First-principles data

1. amorphous In-Zn oxide (In:Zn = 1:3), O atom (bonded to 3 In and 1 Zn; 3.56 Å from the defect) at an O vacancy holding two H (charge +2; as one H on metal and a hydroxyl; the missing O was bonded to 1 In and 3 Zn; nearest metals Zn at 1.9 Å, Zn at 1.9 Å, In at 2.4 Å, Zn at 2.5 Å and Zn at 3.0 Å): HSE06 on r²SCAN geometries (remark: such values missed their lab check; a learned potential made the glass) quadrupole coupling C_Q of ¹⁷O -1.04 MHz
2. amorphous indium gallium oxide with an atomic In:Ga ratio of 1:5, O atom (bonded to 2 In and 2 Ga at 1.86 to 2.36 Å), defect-free, quenched sample 1: DFT (r2SCAN) (remark: such values missed their lab check; a learned potential made the glass) quadrupole coupling C_Q of ¹⁷O -3.20 MHz, field-gradient asymmetry η 0.54
3. amorphous In-Ga-Zn-O (In:Ga:Zn = 5:1:6), O atom (bonded to 3 In and 1 Zn; 3.36 Å from the defect) at an O vacancy holding one H (charge +1; as H on metal; the missing O was bonded to 1 In and 3 Zn; nearest metals Zn at 1.8 Å, In at 2.1 Å, Zn at 2.4 Å, Zn at 2.4 Å and In at 3.6 Å): DFT (r2SCAN) (remark: such values missed their lab check; a learned potential made the glass) quadrupole coupling C_Q of ¹⁷O 2.64 MHz, field-gradient asymmetry η 0.81
4. amorphous indium gallium oxide with an atomic In:Ga ratio of 2:1, O atom (bonded to 3 In; 3.01 Å from the defect) at an O vacancy holding one H (charge -1; as H on metal; the missing O was bonded to 3 In and 1 Ga; nearest metals In at 1.7 Å, Ga at 2.2 Å, In at 2.2 Å, Ga at 2.5 Å and Ga at 3.5 Å): LAK on r²SCAN geometries (remark: such values missed their lab check; a learned potential made the glass; metals trap two of the electrons, and in HSE06 such forms are almost never as stable as charge +1) quadrupole coupling C_Q of ¹⁷O 3.29 MHz
5. amorphous In-Ga-Zn-O (In:Ga:Zn = 2:1:2), O atom (bonded to 1 In, 1 Ga and 1 Zn; 1.82 Å from the defect) at interstitial H (charge +1; as a hydroxyl; nearest metals In at 2.5 Å, Zn at 2.7 Å, In at 2.8 Å, Ga at 2.9 Å and In at 3.1 Å): LAK on r²SCAN geometries (remark: such values missed their lab check; a learned potential made the glass) quadrupole coupling C_Q of ¹⁷O 3.44 MHz
6. amorphous In-Ga-Zn-O (In:Ga:Zn = 2:2:1), O atom (bonded to 1 In and 2 Ga; 3.41 Å from the defect) at interstitial H (charge +1; as a hydroxyl; nearest metals Ga at 2.4 Å, In at 2.5 Å, Ga at 2.7 Å, Ga at 2.8 Å and In at 3.2 Å): LAK on r²SCAN geometries (remark: such values missed their lab check; a learned potential made the glass; the sign means little, as η is near 1) quadrupole coupling C_Q of ¹⁷O 3.82 MHz
7. amorphous In-Ga-Zn-O (In:Ga:Zn = 2:1:1), O atom (bonded to 2 In, 1 Ga and 1 Zn at 2.03 to 2.15 Å), defect-free, quenched sample 1: r²SCAN with semicore states (remark: such values missed their lab check; a learned potential made the glass) quadrupole coupling C_Q of ¹⁷O 2.69 MHz
8. InGaZnO$_{4}$ in the amorphous state, O atom (bonded to 1 Ga and 2 Zn; 3.77 Å from the defect) at an O vacancy (charge +2; the missing O was bonded to 2 In and 1 Zn; nearest metals In at 1.9 Å, In at 2.3 Å, Zn at 2.4 Å, Ga at 3.4 Å and Ga at 3.5 Å): DFT (r2SCAN) (remark: such values missed their lab check; a learned potential made the glass; includes a lasting rearrangement of the glass) quadrupole coupling C_Q of ¹⁷O 4.74 MHz, field-gradient asymmetry η 0.06
9. amorphous In-Ga-Zn oxide (In:Ga:Zn = 1:3:6), O atom (bonded to 2 Ga and 1 Zn; 2.78 Å from the defect) at interstitial H (charge -1; as H on metal; nearest metals Ga at 1.6 Å, In at 2.4 Å, Zn at 2.9 Å, Ga at 2.9 Å and Ga at 3.0 Å): LAK on r²SCAN geometries (remark: such values missed their lab check; a learned potential made the glass; usually not the lowest form at this charge) quadrupole coupling C_Q of ¹⁷O 4.94 MHz
10. amorphous Ga-Zn oxide (Ga:Zn = 1:1), O atom (bonded to 3 Ga and 1 Zn; to 2 Ga and 1 Zn without the defect; 2.18 Å from the defect) at an O vacancy (charge +2; the missing O was bonded to 2 Ga and 1 Zn; nearest metals Ga at 1.9 Å, Ga at 2.0 Å, Zn at 2.2 Å, Zn at 3.1 Å and Ga at 3.2 Å): LAK on r²SCAN geometries (remark: such values missed their lab check; a learned potential made the glass) quadrupole coupling C_Q of ¹⁷O -3.24 MHz
11. amorphous In-Ga-Zn oxide (In:Ga:Zn = 1:3:2), O atom (bonded to 1 In, 1 Ga and 2 Zn at 1.89 to 2.25 Å), defect-free, quenched sample 7: DFT (r2SCAN) (remark: such values missed their lab check; a learned potential made the glass) quadrupole coupling C_Q of ¹⁷O 1.69 MHz, field-gradient asymmetry η 0.55
12. amorphous In-Ga-Zn oxide (In:Ga:Zn = 1:1:4), O atom (bonded to 1 In and 3 Zn; 2.76 Å from the defect) at interstitial H (charge -1; as H on metal; nearest metals Zn at 1.7 Å, Zn at 1.7 Å, In at 2.8 Å, Ga at 3.0 Å and Zn at 3.4 Å): LAK on r²SCAN geometries (remark: such values missed their lab check; a learned potential made the glass; usually not the lowest form at this charge) quadrupole coupling C_Q of ¹⁷O 1.89 MHz